First-principles data

1. GaGe₂Sb in I-42d, No. 122: r2SCAN+rVV10 nearest neighbours (Ga–Ge) 2.46 Å, nearest neighbours (Ge–Sb) 2.66 Å
2. Fe₄GaAl₅ in Pmmm, No. 47: r²SCAN nearest neighbours (Fe–Al) 2.48 Å, nearest neighbours (Fe–Fe) 2.51 Å, nearest neighbours (Ga–Al) 2.68 Å
3. RbKTe in Pnma: r2SCAN+rVV10 nearest neighbours (K–Te) 3.43 Å, nearest neighbours (Rb–Te) 3.72 Å
4. C₁₅H₁₇N₃O₃S in P-1, No. 2: r2SCAN+rVV10 nearest neighbours (H–N) 1.02 Å, nearest neighbours (C–H) 1.08 Å, nearest neighbours (C–O) 1.21 Å, nearest neighbours (C–N) 1.29 Å, nearest neighbours (C–C) 1.37 Å, nearest neighbours (C–S) 1.68 Å
5. Na₂VBr₄ in Cmmm, No. 65: r2SCAN+U+rVV10 nearest neighbours (V–Br) 2.67 Å, nearest neighbours (Na–Br) 2.89 Å
6. FeZn in P4/mmm, No. 123: r²SCAN nearest neighbours (Fe–Fe) 2.54 Å, nearest neighbours (Zn–Zn) 2.54 Å
7. TlAlP₄O₁₂ in C2/m, No. 12: r²SCAN nearest neighbours (P–O) 1.47 Å, nearest neighbours (Al–O) 1.86 Å, nearest neighbours (Tl–O) 2.81 Å
8. Cs5PuO6 in C2/m: r²SCAN nearest neighbours (Pu–O) 2.02 Å, nearest neighbours (Cs–O) 2.90 Å
9. ThMgIr₄ in F-43m, No. 216: r²SCAN nearest neighbours (Ir–Ir) 2.64 Å, nearest neighbours (Mg–Ir) 3.12 Å, nearest neighbours (Th–Ir) 3.12 Å
10. BiPtGaO₆ in P-31c, No. 163: r²SCAN nearest neighbours (Ga–O) 1.96 Å, nearest neighbours (Pt–O) 1.99 Å, nearest neighbours (Bi–O) 2.18 Å
11. CaZn₃Al₄ in P4/mmm, No. 123: r²SCAN nearest neighbours (Zn–Zn) 2.42 Å, nearest neighbours (Zn–Al) 2.57 Å, nearest neighbours (Ca–Zn) 3.20 Å
12. MnAl₂Sb₂(PO₄)₆ in R-3, No. 148: r2SCAN+U nearest neighbours (P–O) 1.49 Å, nearest neighbours (Al–O) 1.83 Å, nearest neighbours (Sb–O) 1.95 Å, nearest neighbours (Mn–O) 2.30 Å